Simulation summary

Calculations on a neutral C interstitial in Hf4Nb2Al3C3 (C2/c) (24-atom cell, from the pure elements) with LAK (remark: doubtful: it includes the strain energy of another functional's geometry) yield a formation energy E_f of 1.37 eV.
Calculations on a neutral vacant phosphorus site (VP) (site 8 of 8) in InGa3Al4P8 (R3m, No. 160) (48-atom cell) with DFT (r2SCAN) yield a calculated highest occupied to lowest unoccupied eigenvalue gap of 0.000 eV.
Calculations on a neutral boron interstitial (B_i) in BaZnIn3 (I4mm, No. 107) (25-atom cell) with hybrid DFT (HSE06) yield a D(E) averaged from about 0.4 eV below to about 0.4 eV above E_F of 0.279 states/eV per atom.
Calculations on a neutral native selenium interstitial (Se_i) in Rb2PdSe2 (Immm, No. 71) (35-atom cell, from the pure elements) with DFT (r2SCAN) yield a formation energy E_f of 0.72 eV.
With WC, we obtain for Sr2MgGa7 (P-4m2, No. 115) a D(E) averaged from about 0.4 eV below to about 0.4 eV above E_F of 0.276 states/eV per atom.
With DFT (r2SCAN), we obtain for V3S4(110) (C2/m, No. 12) (6.1 Å film) (remark: not the ground state; doubtful: it includes the strain energy of another functional's geometry) a surface energy σ of 0.89 J m⁻².
With DFT (PBEsol), we obtain for the (100) surface of Sr3Al2Sn2 (Immm) (11.1 Å film) a D(E) averaged from about 0.2 eV below to about 0.2 eV above E_F of 0.815 states/eV per atom.
With MS-PBEl, we obtain for a neutral vacant platinum site (VPt) (9-fold site) in ThPtAl (P31m, No. 157) (54-atom cell, from the pure elements) (remark: doubtful: it includes the strain energy of another functional's geometry) a formation energy E_f of 3.53 eV.
Calculations on Hf substituting for Ti in TiRu2NiAl2 (P4mm) (1 in 4) with rev-vdW-DF2 yield a D(E) averaged from about 0.4 eV below to about 0.4 eV above E_F of 0.428 states/eV per atom.
With PET-OMAD-S (machine-learned potential), we obtain for Zr2Ta2Rh (I4/mmm) a volume of 18.2 Å^3/atom.
With HISS, we obtain for TiSnTaSe6 (P3m1, No. 156) a D(E) averaged from about 0.4 eV below to about 0.4 eV above E_F of 0.212 states/eV per atom.
Calculations on BaAg4Sb2(100) (P4_2/mnm, No. 136) (12.7 Å film) with r²SCAN+SOC yield a calculated electronic band gap of 0.00 eV.
With hybrid DFT (HSE06), we obtain for a (110) film of ZrAu2Ga (about 9 Å thick, with Cu for the outermost Au) a calculated electronic band gap of 0.00 eV.
Calculations on TiRuIrAl (F-43m, No. 216) with r²SCAN+SOC yield a directionally averaged hole effective mass (harmonic mean) of 0.243 m₀.
Calculations on Ag2Cu5(10-11) (R-3m, No. 166) (11.5 Å film) with DFT (PBEsol) yield a work function of 4.59 eV.
Calculations on the (110) surface of rock-salt InAs (Fm-3m) (12.0 Å film) with PBEsol+D3(BJ) yield a calculated electronic band gap of 0.00 eV. Experimentally, bulk InAs (phase not stated) has a band gap of 0.36 eV (300 K, thermal band gap).